Calculations on the Cu-Co-Zn-Ga compound CuCoZnGa (#216) with MS-PBEl yield a net magnetization of 0.36 μB per atom. With PBEsol+SOC, we obtain for IrBaSiO6 (#149) a net magnetization of 0.12 μB per atom. With rVV10, we obtain for VZnSe2 (P-4m2) a net magnetization of 0.00 μB per atom. Calculations on the Y-Fe-Ga compound Y2Fe2Ga (#71) with DFT-PBEsol yield a net magnetization of 0.37 μB per atom. With TASK, we obtain for gadolinium oxide (Gd2O3) (#167) a net magnetization of 2.80 μB per atom. With DFT-PBEsol, we obtain for Er3As2S (#164) (in the Sc3As2S lattice) a net magnetization of 1.32 μB per atom. With DFT-PBEsol, we obtain for the Fe-Ni compound FeNi4 (#71) (biaxial ε∥ = +3%, (100) plane) a net magnetization of 1.05 μB per atom. In experiments on unstrained Fe0.2Ni0.8 (alloy, Fm-3m), the saturation moment per atom is 1.04 μB. Calculations on cobalt niobium oxide (Co3Nb2O8) (#2) with DFT-HSE06 yield a net magnetization of 0.69 μB per atom. Calculations on Ni3Fe3Sb2As (#174) with r2SCAN+rVV10 (remark: not the ground state) yield a net magnetization of 0.90 μB per atom. With BEEF-vdW, we obtain for the Fe-Pt-Ni compound FePt4Ni4 (#139) a net magnetization of 0.79 μB per atom. With DFT-HSE06, we obtain for MnZn3O4 (P-43m) a net magnetization of 0.62 μB per atom. With DFT (LDA), we obtain for L12 Pt3Cr (biaxial ε∥ = -1.5%, (001) plane) a net magnetization of 0.65 μB per atom. Measurements on unstrained Pt3Cr (Cu3Au type, Pm-3m) find a saturation moment per atom of 0.545 μB (0 K, ordered state).